Calculated properties

Within r2SCAN+rVV10, Fm-3m LiH(100)/Fm-3m BaO(100) is found to have an interface separation energy of 0.743 J m⁻², a shortest interfacial contact distance of 1.97 angstrom and an interface dipole potential of 1.22 eV.

Within r2SCAN+rVV10, Fm-3m Al(111)/Pmmn Cu<sub>3</sub>Al(100) is found to have an interface separation energy of 2.57 J m⁻², a shortest interfacial contact distance of 2.39 angstrom and a contact potential difference of -0.761 eV.

orthorhombic SrAl<sub>2</sub>S<sub>4</sub> (Cccm, no. 66) was studied in r2SCAN+rVV10, where its net spin moment equals 0.00 Bohr magnetons per atom.

Within r2SCAN+rVV10, R-3m KLaTe<sub>2</sub>(10-11)/Fd-3m Si(100), lattice match 2 is found to have a shortest interfacial contact distance of 2.53 angstrom and an interface dipole potential of -1.18 eV.